Compound; Symmetry; Case; Theory; Remark; Result
C substituting for O in a stack of amorphous ZrO2 sandwiched between TiN(001) electrodes, with 5.2 nm⁻² of excess O; -; 1.0 Å from the outermost atomic plane of the electrode at interface 1, coordinated by 1 Ti and 2 Zr, 8.6×10¹³ cm⁻²; LAK; "one site in one model; the defect moves or rebonds away from this site; includes another atom's leaving its site; includes a wider rearrangement of the stack; not checked against measurements"; formation energy for an electron chemical potential equal to the electrode Fermi level, using graphite and gas-phase O2 molecules as references 6.54 eV
rhombohedral Bi2Te3; R-3m; interstitial Ti; r²SCAN+rVV10; -; "shortest Ti–Te bond length, q = +3 2.83 Å; shortest Ti–Te bond length, q = +2 2.87 Å"